Computed values

[GFN1-xTB (tight binding)] Al3Ga3P4As2 (space group Cm), 1 + 1 superlattice: volume per atom = 22 Å3/atom
[DFT-PBEsol] Co₂NiPtGe₂Si₂ (space group No. 99), SL with (m, n) = (2, 2): volume per atom = 13 Å3/atom
[DFT-PBE] H₂CaCdO₂Cl₂ (space group No. 156), SL with (m, n) = (1, 1): volume per atom = 16 Å3/atom
[DFT-PBE] Mg₂ZnCdTe₄ (space group No. 115), SL with (m, n) = (1, 1): volume per atom = 34 Å3/atom
[DFT (LDA)] LiGaSeS (space group P2/m), 1 + 1 superlattice: volume per atom = 17 Å3/atom
[SevenNet-0 (machine-learned potential)] Fe₂CuPtNi₄ (space group No. 10), SL with (m, n) = (2, 2): volume per atom = 12 Å3/atom
[DFT-PBE] CeYCu₂Zn₂P₄ (space group No. 7), SL with (m, n) = (2, 2): volume per atom = 18 Å3/atom
[MACE-MPA-0 (machine-learned potential)] In₂Al₂PNSb₂ (space group No. 156), SL with (m, n) = (2, 2): volume per atom = 25 Å3/atom
[DFT-r2SCAN] Cs₄PdPtC₄ (space group No. 164), SL with (m, n) = (1, 1): volume per atom = 29 Å3/atom
[PET-MAD-S 1.6+D3(BJ) (machine-learned potential)] MgCdZn₂S₃Te (space group No. 25), SL with (m, n) = (1, 1): volume per atom = 23 Å3/atom
[DFT-PBEsol] TiSnO₄ (space group No. 113), SL with (m, n) = (2, 2): volume per atom = 11 Å3/atom
[PBEsol+D3] SiGeC₆ (space group No. 115), SL with (m, n) = (2, 2): volume per atom = 8 Å3/atom